r2SCAN + SOC predicts that n-type conduction in Rb$_{4}$OBr$_{2}$ (I4/mmm, No. 139) (remark: The undoped crystal's own electrons and holes change the coefficient by 10 μV/K or more up to 10¹⁸ per cm³ at 900 K, and the second set's often at heavier doping and lower temperature too. Those values hang on the gap, and on giving electrons and holes the same relaxation time. r2SCAN usually makes a gap too narrow. HSE06 gives these bands a gap of 1.71 eV) has a highest power factor over relaxation time (300 K) of 2.6 ×10¹⁰ W/(m K² s), a highest power factor over relaxation time (600 K) of 7.2 ×10¹⁰ W/(m K² s) and a highest power factor over relaxation time (900 K) of 13 ×10¹⁰ W/(m K² s).